Calculated properties

At the rev-vdW-DF2 level, the band of the rock of BH2 bonded to Ge and Si (mixed with the bend of SiH bonded to three Si; one mode per cell) at the reacting site after the step BH3(g) + H* → BH2* + H2(g) (at a surface Ge atom next to Si) on Si(001)-(2×1) surface covered with adsorbed hydrogen (2.4 nm² surface cell) (remark: the product may have lower forms) shows an ω_harm of 581 cm⁻¹.
At the PBEsol level, the band of the bend of OH bonded to two Al and Hf (the lower in wavenumber of 2 such; 2 modes per cell) at the reacting site after the step O-HfCl3* + H2O → O-HfCl2(OH)* + HCl (earlier: HfCl4 binds at O-H and loses Cl as HCl) on hydroxylated alpha-Al2O3 (0001) carrying 15.3 × 10¹⁴ bridging OH/cm² (1.4 nm² surface cell) (remark: such values missed their lab check in r2SCAN+rVV10; the product may have lower forms; less sure, as it couples to atoms that were held) shows an intensity-weighted band center in the harmonic approximation of 811 cm⁻¹.
According to r2SCAN, the S_O–P_Si complex in alpha-quartz SiO2 (charge -1, C1 symmetry, local vibrational mode: the highest of 2 found about its light atoms, mostly of atoms other than the defect's P, in a phonon gap) (remark: its lab check passed, but had no case like this; further local modes may be missing) has a harmonic vibrational wavenumber of 970 cm⁻¹.
According to ωB97X-D3(BJ), gaseous AlClBr⁻ (singlet, anion of: bromochloroaluminium) has a harmonic frequency 1 of 3 (lowest to highest) of 118 cm⁻¹, a harmonic frequency 2 of 3 (lowest to highest) of 283 cm⁻¹ and a harmonic frequency 3 of 3 (lowest to highest) of 367 cm⁻¹.
At the r2SCAN+rVV10 level, the band of the wag of NH2 bonded to Al and Hf (mixed with the twist of NH2 bonded to Al and Hf; 2 modes per cell) at the reacting site after the step N-H* + Hf(NEtMe)4 → N-Hf(NEtMe)3* + HNEtMe on AlN(10-10) passivated with one NH2 group on every outermost Al and one H atom on every outermost N (0.9 nm² surface cell) (remark: noisy force constants; the product may have lower forms) shows an intensity-weighted band center in the harmonic approximation of 860 cm⁻¹.
According to r2SCAN+rVV10, the band of the rock of CH3 bonded to Si (the highest in wavenumber of 4 such; 2 modes per cell) at the reacting site after the step N-H* + SiMe3(NMe2) → N-SiMe2(NMe2)* + CH4 on β-Si3N4(0001) surface terminated with 6.0 NH2 and 6.0 NH per nm² (1.5 nm² surface cell) (remark: such values missed their lab check in r2SCAN+rVV10; the product may have lower forms) has an intensity-weighted band center in the harmonic approximation of 848 cm⁻¹ and a harmonic freq. (deuterated, H → D) of 745 cm⁻¹.
At the r2SCAN level, the H_i–Al_Zr complex in HfZrO4 in Pc, monoclinic (polar orthorhombic phase, Hf and Zr in alternate (001) planes, charge 0, C1 symmetry, local vibrational mode: the 2nd highest of 2 found about its light atoms, a bend or wag of H across its bond to O) (remark: further local modes may be missing) shows a harmonic vibrational wavenumber of 1105 cm⁻¹, a harmonic wavenumber with deuterium substituted for the hydrogen atom of the defect of 814 cm⁻¹ and a harmonic frequency ω with an O atom 0.98 Å away from the defect's H labeled as ¹⁸O instead of ¹⁶O of 1103 cm⁻¹.
According to rev-vdW-DF2, the band of the symmetric C-H stretch of CH3 bonded to N (one mode per cell) at the reacting site after the step SiMe3(NMe2) → SiMe3* + NMe2* on pristine m-HfO2(-111) surface (1.3 nm² surface cell) (remark: such values missed their lab check in r2SCAN+rVV10; the product may have lower forms) has an ω_harm of 2867 cm⁻¹.
At the r2SCAN+rVV10 level, the band of the umbrella of GeH3 bonded to Ge (one mode per cell) at the reacting site before the step GeH3* → GeH* + H2(g) (at two bonded surface atoms (Ge-GeH3 and Ge-H)) on H-terminated Ge(110) (apart from the reaction site) (1.4 nm² surface cell) shows an ω_harm of 771 cm⁻¹ and a harmonic freq. (deuterated, H → D) of 554 cm⁻¹.
At the PBEsol level, the band of the Ga-O stretch of OH bonded to Ga (one mode per cell) at the reacting site after the step H2O(g) → OH* + H* (at two bonded surface atoms (bare Ga and bare N)) on clean GaN(10-10) (1.3 nm² surface cell) (remark: the product may have lower forms) shows an ω_harm of 646 cm⁻¹.
At the ωB97X-D3(BJ) level, gaseous SnOF⁻ (singlet, anion of: fluorooxotin) shows a harmonic frequency 1 of 3 (lowest to highest) of 210 cm⁻¹, a harmonic frequency 2 of 3 (lowest to highest) of 448 cm⁻¹ and a harmonic frequency 3 of 3 (lowest to highest) of 798 cm⁻¹.
According to ωB97X-D3(BJ), gaseous ZnClBr⁺ (doublet, cation of: bromochlorozinc) has a harmonic frequency 1 of 4 (lowest to highest) of 62 cm⁻¹, a harmonic frequency 2 of 4 (lowest to highest) of 68 cm⁻¹, a harmonic frequency 3 of 4 (lowest to highest) of 198 cm⁻¹ and a harmonic frequency 4 of 4 (lowest to highest) of 501 cm⁻¹.
At the r2SCAN level, the H_i–S_C complex in 4H-SiC in P6_3mc, hexagonal (4H polytype, charge +1, Cs symmetry, local vibrational mode: the 3rd highest of 3) shows a harmonic vibrational wavenumber of 1317 cm⁻¹.
According to ωB97X-D3(BJ), gaseous HfOI (name: iodooxohafnium) has a harmonic frequency 1 of 3 (lowest to highest) of 133 cm⁻¹, a harmonic frequency 2 of 3 (lowest to highest) of 217 cm⁻¹ and a harmonic frequency 3 of 3 (lowest to highest) of 976 cm⁻¹.